1. Rb2AgBrF8 (Immm): r²SCAN shifted to the HSE06 gap RI (long-wavelength limit) 1.67, optical permittivity ε_opt 2.79, refractive index at 589 nm 1.70, static electronic birefringence 0.362, birefringence Δn at 589 nm 0.403, Abbe number Vd 27
2. C15H11NO4 (#2): r²SCAN+rVV10 shifted to the HSE06 gap RI (long-wavelength limit) 1.81, optical permittivity ε_opt 3.28, refractive index at 589 nm 1.86, static electronic birefringence 0.321, birefringence Δn at 589 nm 0.361, Abbe number Vd 21
3. K6OSe2 (#164): r²SCAN+rVV10 shifted to the HSE06 gap RI (long-wavelength limit) 1.86, optical permittivity ε_opt 3.46, refractive index at 589 nm 1.94, static electronic birefringence 0.019, birefringence Δn at 589 nm 0.027, Abbe number Vd 12
4. Li2CdZrSe4 (#10): r²SCAN shifted to the HSE06 gap RI (long-wavelength limit) 2.87, optical permittivity ε_opt 8.23, refractive index at 589 nm 3.39, static electronic birefringence 0.293, birefringence Δn at 589 nm 0.629, direct absorption edge (α = 1 μm⁻¹) 1.37 eV
5. Na2CuCl4 (#12): r²SCAN shifted to the HSE06 gap RI (long-wavelength limit) 1.67, optical permittivity ε_opt 2.78, refractive index at 589 nm 1.70, static electronic birefringence 0.142, birefringence Δn at 589 nm 0.173, Abbe number Vd 20
6. Sn3O4 (#135): r²SCAN shifted to the HSE06 gap RI (long-wavelength limit) 2.23, optical permittivity ε_opt 4.97, refractive index at 589 nm 2.40, static electronic birefringence 0.048, birefringence Δn at 589 nm 0.034, direct absorption edge (α = 1 μm⁻¹) 2.46 eV
7. Na3PuO4(O2) (#14): r²SCAN shifted to the HSE06 gap RI (long-wavelength limit) 1.98, optical permittivity ε_opt 3.90, refractive index at 589 nm 2.12, static electronic birefringence 0.061, birefringence Δn at 589 nm 0.189, direct absorption edge (α = 1 μm⁻¹) 2.69 eV
8. KAg3Cd(CN)6 (P312): r²SCAN shifted to the HSE06 gap RI (long-wavelength limit) 1.75, optical permittivity ε_opt 3.08, refractive index at 589 nm 1.81, static electronic birefringence 0.124, birefringence Δn at 589 nm 0.101, Abbe number Vd 17